First-principles data

Within HSE06 on r2SCAN geometries, heavily doped CdTe (F-43m) with 6.25% substitution of Te by As ([As] = 9.0×10²⁰ cm⁻³) (periodic array of neutral dopants, at the undoped r2SCAN+rVV10 lattice, no spin-orbit coupling) (remark: this method missed its lab check) is found to have a rise of the absorption edge of 0.248 eV, an optical effective mass of the holes of 0.604 m_e and a unscreened plasma energy of 1.44 eV.